Task: estimate the DFT (PBEsol) result for Mn2Co3CuNi2 in Fmmm.
Answer: net magnetization 1.01 μB per atom